Formula  Symmetry  Case  Functional  Remark  Result
the gas-phase dissociation RhH(chd)⁻ → Rh(chd) + H⁻  -  chd: 1,3-cyclohexadiene  ωB97M-V//ωB97X-D3(BJ)  not checked against measurements  dissociation energy D_0 2.94 eV
bare W(110)  -  band of the in-plane vibration of H bonded to three W (mixed with the up-and-down vibration of H bonded to three W; the higher in wavenumber of 2 such; 2 modes per cell) at the reacting site after the step H2 → H* + H* (H2 dissociates at a bond to H), 1.1 nm² cell  r2SCAN+rVV10  such values missed their lab check in r2SCAN+rVV10; the product may have lower forms  intensity-weighted harmonic frequency ΣI_iω_i/ΣI_i 840 cm⁻¹; harmonic vibrational frequency upon H-to-D isotopic substitution 594 cm⁻¹
amorphous phase of In-Ga-Zn-O with 4:1:1 cation stoichiometry  -  O atom (of a hydroxyl; neighbours In at 2.22 Å (which has 6 O), In at 2.28 Å (5 O), In at 2.30 Å (5 O); H at 1.007 Å; 1.01 Å from the defect) at interstitial H (charge +1; as a hydroxyl; nearest metals In at 2.7 Å, Ga at 2.7 Å, In at 2.7 Å, In at 2.8 Å and In at 2.9 Å), 1 eV broadening applied, energy calibrant: measured ZnO peak  r2SCAN with half a core hole  not checked against measurements; a learned potential made the glass  peak absorption cross section at the oxygen K edge (1st peak out of 2) 0.89 Mb; σ_peak (O K-edge, 2nd of 2 peaks) 1.42 Mb
gaseous AsH2(vinyl)⁺  -  doublet, cation of: vinylarsine  ωB97X-D3(BJ)  -  Hirshfeld partial charge on arsenic 0.54 e; Hirshfeld charge of each terminal hydrogen attached directly to the central arsenic 0.09 e; total Hirshfeld charge on the vinyl (C2H3) moiety 0.28 e; spin population (Hirshfeld) of the arsenic atom 0.65; Hirshfeld spin population on each terminal H atom bonded to the central As 0.04; spin population on the CH=CH2 group (Hirshfeld) 0.26
amorphous InGaZnO4  -  O atom (bonded to 1 In, 1 Ga and 2 Zn; 3.06 Å from the defect) at an O vacancy (charge 0; the missing O was bonded to 1 Ga and 2 Zn; nearest metals Ga at 1.5 Å, Zn at 1.5 Å, Zn at 2.2 Å, Ga at 3.2 Å and Ga at 3.6 Å)  DFT (r2SCAN)  such values missed their lab check; a learned potential made the glass  ¹⁷O C_Q -2.71 MHz; quadrupole asymmetry parameter η 0.56
surface reaction CCHCHC(C)CCHO_ads → CCHCHC(C)C_ads + HCO_ads over Ru(0001)  -  -  RPBE//rev-vdW-DF2  -  activation energy (Ea) relative to the adsorbed reactant state 0.81 eV
wurtzite ZnO with Li on 16.7% of the cation sites and Sc on 16.7% of the cation sites  -  stress-free, one quasi-random Zn32Li8Sc8O48 cell  r2SCAN+rVV10  -  CN_eff(O) 4.0; average first-shell bond length of O 1.979 Å
the aqueous cleavage of the Si-O bond of SiF3-OSi(OH)2F (a cluster model of SiO2) by OH⁻  -  3 further explicit waters, etchant at 1 mol/L, associative path  ωB97M-V/SMD//B3LYP-D4  this method missed its lab check  electronic energy of the fourth transition state relative to the separated reactants (Si-O breaks and 3 H transfers) -115.2 kJ/mol; product complex (PC) electronic energy relative to infinitely separated reactants -179.8 kJ/mol
Al(C2H5)3I adspecies on the Al termination of Al3Ta(110)  -  -  rev-vdW-DF2  -  Bader charge on the adsorbate (net) -0.84 e; adsorbate-induced work function change, one adsorbate per 1.4 nm² 0.49 eV; wavenumber of the stiffest harmonic adsorbate mode 2996 cm⁻¹
the gas-phase dissociative ionization e⁻ + LaMe2 → LaMe + CH3⁺ + 2 e⁻  -  -  B2GP-PLYP-D3(BJ)//ωB97X-D3(BJ)  not checked against measurements  reaction threshold energy from thermochemistry at 0 K 12.27 eV
SiO2 on polar Al0.25Ga0.75N surfaces  -  Si atom (bonded to 4 O at 1.60 to 1.63 Å; 6.0 Å into the amorphous SiO2 from the interface at the N face (000-1) of Al0.25Ga0.75N) in a stack  HSE06 ΔSCF  atoms' shifts narrowly missed their lab check; one small model of the interface; the frozen core made Si's shifts 12% too large in test molecules  Si 2p binding energy shift relative to the average inside the amorphous SiO2 -0.04 eV
diamond-cubic Ge  Fd-3m, cubic  N_Ge center, at the measured lattice, charge -1, atom: Ge with 1 N at 1.94 Å and 3 Ge at 2.44 to 2.53 Å, 1.9 Å from the defect  DFT (r2SCAN)  -  Ge Bader charge q (ground state) 0.51 e; Bader charge difference Δq of Ge (defective minus pristine crystal) 0.51 e
gas-phase reaction Ti(nBu)(NMe2)3 → TiH(NMe2)3 + C4H8  -  C4H8: 1-butene  ωB97M(2)//ωB97M-V  not checked against measurements  single-step barrier height in enthalpy at 298 K 147.8 kJ/mol
AlCl3 adsorbed on α-quartz SiO2(0001) with 9.7 × 10¹⁴ geminal silanols per cm²  -  molecularly adsorbed at 0.70 per nm²  HSE06-D3//r2SCAN+rVV10  the same calculation in r2SCAN+rVV10 missed its lab check; counts from the monomer, though the vapour can be largely dimers  binding energy to the surface (negative if bound) -1.68 eV
substitutional chlorine impurity (Cl_O) in amorphous In-Ga-Zn-O of composition In:Ga:Zn = 1:1:4  -  O site, original bond lengths Ga–O 1.84 Å, Zn–O 1.99 and 2.25 Å, In–O 2.18 Å, EF at the CBM, referenced to ½Cl2 and ½O2  DD-PBE0  a learned potential made the glass; not checked against measurements; one site in one model  formation energy in charge state +1 2.43 eV; formation energy in charge state -1 2.48 eV
clean MgO(100) slab  -  reaction Mg* + CH3OH(g) → Mg(OCH3)* + H* (on O) at a top Mg atom (originally bonded to 5 O), in-plane supercell area: 1.41 nm2  r2SCAN+rVV10  not checked against measurements; a state may be metastable  reaction energy of the ligand's uptake 0.44 eV